Within r2SCAN+DMFT at 600 K, paramagnetic, beta-NiB₄O₇ (double counting: following, kelvin: 600) is found to have a DMFT spectral gap in the paramagnetic state of 6.4 eV, a largest dynamically screened local magnetic moment along a single axis in the paramagnetic phase (DMFT) of 1.89 Bohr magnetons and a largest instantaneous local magnetic moment along one axis from DMFT of 1.92 Bohr magnetons.
BaLaY₃Si₃O₁₃ (P3̄, #147) was studied in r2SCAN meta-GGA, where its formation enthalpy equals -3.54 eV/atom.
Cs₂Bi₂V₂MoO₁₂ (Cc, #9) was studied in r2SCAN meta-GGA, where its mass per unit volume equals 5.15 g/cm^3, its formation energy ΔEcp relative to the most competing phases equals 23 meV/atom and its atomisation energy per atom equals 5.05 eV/atom.
AlSi₄C₄N (R3m, #160) was studied in r2SCAN meta-GGA, where its mass per unit volume equals 3.23 g/cm^3, its formation energy ΔEcp relative to the most competing phases equals 25 meV/atom and its atomisation energy per atom equals 6.29 eV/atom.
MgCoAlO4 (P4122) was studied in r2SCAN+U, where its bulk modulus equals 207 GPa.
Within r2SCAN meta-GGA, SnBrF (Pna2₁, #33) is found to have a magnetic moment of 0.00 μ_B/atom.
Within r2SCAN meta-GGA, Ba2BiAlS5 (Pnma) is found to have a calculated electronic band gap of 2.87 eV.
LiBiS₂ (I4₁/amd, #141) was studied in r2SCAN meta-GGA, where its formation enthalpy equals -0.84 eV/atom.
ordered Rb₀.₅K₀.₅Te (Pbam, #55) was studied in an independent-particle absorption spectrum (r2SCAN+rVV10, shifted to HSE06's gap), where its calculated energy of the absorption threshold above the fundamental gap equals 0.40 eV, its birefringence Δn at 589 nm equals 0.701 and its 589 nm refractive index equals 2.48.
Within G₀W₀@r2SCAN, Cs₂Hg₂ZnSnSb₄ (C222, #21) (start: r²SCAN) is found to have a minimum direct G0W0 band gap (r2SCAN starting point) of 0.83 eV and a difference between the direct and fundamental band gaps (G0W0 from r2SCAN) of 0.00 eV.
Within r2SCAN meta-GGA, the (022̄1) surface plane of Li₂Ca₂Cu₃Zn₁₂ (R3̄m, #166) is found to have a surface energy per unit area of 1.14 J/m².
Within r2SCAN meta-GGA, ScAl₃N₃ (P3m1, #156) is found to have a mass per unit volume of 3.33 g/cm^3, an atomisation energy per atom of 5.61 eV/atom and a N(EF) of 0.178 per eV per atom.
LiCuMn7Te12 (P-3m1) was studied in r2SCAN meta-GGA, where its magnetic moment equals 1.29 μ_B/atom.
Within r2SCAN+U, the (310) surface plane of InWO₄ (C2/m, #12) is found to have a surface energy per unit area of 0.94 J/m².
The (011) surface plane of ScSbO₄ (Pnc2, #30) was studied in r2SCAN meta-GGA (remark: may be polar), where its surface energy per unit area equals 1.53 J/m².
Within DFT (PBEsol), Lu5Co3 (P4/ncc) is found to have a magnetic moment of 0.00 μ_B/atom.